Calculated properties

tantalum molybdenum carbide (TaMoC2) (P-6m2, hexagonal) | GGA-PBE | density of states within about 0.2 eV of the Fermi level: 0.511 states/eV per atom | mean Fermi velocity: 3.625 10⁵ m/s
tantalum niobium carbide (TaNbC2) (P-6m2, hexagonal), (11-20) face, 9.3 Å film | r²SCAN | density of states within about 0.2 eV of the Fermi level: 0.313 states/eV per atom
Al2NP(10-10) slab (R-3m, rhombohedral), 4.6 Å film | r²SCAN (remark: doubtful: the k-mesh, or the interpolation on it, may be too coarse) | density of states within about 0.2 eV of the Fermi level: 0.294 states/eV per atom
Mn-Co compound MnCo3 (Pm-3m, cubic), (111) face, 3.9 Å film | GGA-PBEsol (remark: doubtful) | density of states within about 0.2 eV of the Fermi level: 2.202 states/eV per atom
Li-Ag-Sn compound Li2AgSn2 (I4_1/amd, tetragonal), (001) face, 19.8 Å film | LDA | density of states within about 0.2 eV of the Fermi level: 0.386 states/eV per atom
sodium molybdenum oxide (NaMoO2) (R-3m, rhombohedral), (11-20) face, 4.2 Å film | r²SCAN | density of states within about 0.2 eV of the Fermi level: 0.536 states/eV per atom
corundum-type Ti2O3(0001) slab (R-3c, rhombohedral), 4.7 Å film | GGA-PBE | density of states within about 0.2 eV of the Fermi level: 0.662 states/eV per atom
Cs-Rb compound CsRb (P2_1/m, monoclinic) | GGA-PBEsol | density of states within about 0.2 eV of the Fermi level: 1.025 states/eV per atom | mean Fermi velocity: 4.682 10⁵ m/s
Co-Ni-Cu compound CoNiCu (I4mm, tetragonal), (100) face, 6.2 Å film | GGA-PBEsol | density of states within about 0.2 eV of the Fermi level: 1.115 states/eV per atom | spin polarisation near the Fermi level: -67.66 % | largest spin moment on one atom: 1.852 μB
nickel arsenide (NiAs), slab cut parallel to the (10-10) plane, about 9 Å thick, with Bi for the outermost As | WC | density of states within about 0.2 eV of the Fermi level: 0.732 states/eV per atom
Ag-Cu-In compound AgCuIn4 (I422, tetragonal) | GGA-PBEsol | density of states within about 0.2 eV of the Fermi level: 0.383 states/eV per atom
Mg-Al compound MgAl (R-3m, rhombohedral) | GGA-PBEsol | density of states within about 0.2 eV of the Fermi level: 0.416 states/eV per atom | mean Fermi velocity: 12.04 10⁵ m/s
CuPt-ordered GaInSb2(11-20) slab (R3m, rhombohedral), 6.7 Å film | GGA-PBEsol (remark: doubtful) | density of states within about 0.2 eV of the Fermi level: 0.071 states/eV per atom
Ge3C(11-20) slab (P3m1, trigonal), 3.6 Å film | optB88-vdW | density of states within about 0.2 eV of the Fermi level: 0.183 states/eV per atom
C40 VSi2(0001) slab (P6_422, hexagonal), 8.4 Å film | BLYP | density of states within about 0.2 eV of the Fermi level: 0.624 states/eV per atom | spin polarisation near the Fermi level: -9.64 % | largest spin moment on one atom: 1.127 μB
ScB12 (Fm-3m), (001) surface, 7.4 Å film | r2SCAN+rVV10 | density of states within about 0.2 eV of the Fermi level: 0.219 states/eV per atom